r²SCAN shifted to the HSE06 gap gives CuK4Si2O7 (P-1, no. 2) a refractive index extrapolated to infinite wavelength of 1.55, an electronic dielectric constant of 2.41, a n at 589 nm of 1.57, a static electronic birefringence of 0.091, a birefringence at 589 nm of 0.105 and an Abbe no. of 45.

r²SCAN shifted to the HSE06 gap predicts that CdMgS2 (C2/m, no. 12) has a refractive index extrapolated to infinite wavelength of 2.46, an electronic dielectric constant of 6.06, a n at 589 nm of 2.59, a static electronic birefringence of 0.024, a birefringence at 589 nm of 0.040 and a direct optical absorption onset E_onset at 1 μm⁻¹ of 3.24 eV.

r²SCAN+rVV10 shifted to the HSE06 gap gives C10H16MgO14 (P2/m, no. 10) a refractive index extrapolated to infinite wavelength of 1.67, an electronic dielectric constant of 2.78, a n at 589 nm of 1.70, a static electronic birefringence of 0.337, a birefringence at 589 nm of 0.374 and an Abbe no. of 24.

r²SCAN+U+rVV10 shifted to the HSE06 gap predicts that Mn2CsSbCl8 (R32, no. 155) has a refractive index extrapolated to infinite wavelength of 1.91, an electronic dielectric constant of 3.63, a n at 589 nm of 1.98, a static electronic birefringence of 0.071, a birefringence at 589 nm of 0.077 and an Abbe no. of 16.

r²SCAN shifted to the HSE06 gap predicts that ZnAg2CeF8 (P-1, no. 2) has a refractive index extrapolated to infinite wavelength of 1.86, an electronic dielectric constant of 3.47, a n at 589 nm of 2.22, a static electronic birefringence of 0.183, a birefringence at 589 nm of 0.629 and a direct optical absorption onset E_onset at 1 μm⁻¹ of 1.98 eV.

r²SCAN shifted to the HSE06 gap gives ZnBa3Sb2O9 (P-3m1, no. 164) a refractive index extrapolated to infinite wavelength of 2.05, an electronic dielectric constant of 4.20, a n at 589 nm of 2.16, a static electronic birefringence of 0.022, a birefringence at 589 nm of 0.013 and a direct optical absorption onset E_onset at 1 μm⁻¹ of 2.28 eV.

r²SCAN shifted to the HSE06 gap predicts that chenite (Pb4CuS2O14H6) has a refractive index extrapolated to infinite wavelength of 1.80, an electronic dielectric constant of 3.24, a n at 589 nm of 1.82, a static electronic birefringence of 0.027, a birefringence at 589 nm of 0.030 and an Abbe no. of 48. In the lab, Pb4CuS2O14H6 (P-1) shows a refractive index of 1.909 (chenite, single crystal, at 589 nm, middle principal value).

r²SCAN shifted to the HSE06 gap gives Mg2HF3 (Amm2, no. 38) a refractive index extrapolated to infinite wavelength of 1.46, an electronic dielectric constant of 2.13, a n at 589 nm of 1.47, a static electronic birefringence of 0.045, a birefringence at 589 nm of 0.048 and an Abbe no. of 64.

r²SCAN shifted to the HSE06 gap predicts that CaGe2F6 (C2/c) has a refractive index extrapolated to infinite wavelength of 1.51, an electronic dielectric constant of 2.27, a n at 589 nm of 1.53, a static electronic birefringence of 0.060, a birefringence at 589 nm of 0.072 and an Abbe no. of 31.

r²SCAN+rVV10 shifted to the HSE06 gap predicts that GaY3Te6 (Cmc21, no. 36) has a refractive index extrapolated to infinite wavelength of 2.99, an electronic dielectric constant of 8.93, a n at 589 nm of 3.54, a static electronic birefringence of 0.070, a birefringence at 589 nm of 0.246 and a direct optical absorption onset E_onset at 1 μm⁻¹ of 1.64 eV.

r²SCAN+rVV10 shifted to the HSE06 gap gives Rb6O2Se (P31m, no. 157) a refractive index extrapolated to infinite wavelength of 1.84, an electronic dielectric constant of 3.39, a n at 589 nm of 1.94, a static electronic birefringence of 0.032, a birefringence at 589 nm of 0.045 and a direct optical absorption onset E_onset at 1 μm⁻¹ of 2.64 eV.

r²SCAN+rVV10 shifted to the HSE06 gap predicts that HfTl2Se3 (P21/m, no. 11) has a refractive index extrapolated to infinite wavelength of 3.06, an electronic dielectric constant of 9.38, a n at 589 nm of 3.60, a static electronic birefringence of 0.108, a birefringence at 589 nm of 0.318 and a direct optical absorption onset E_onset at 1 μm⁻¹ of 1.64 eV.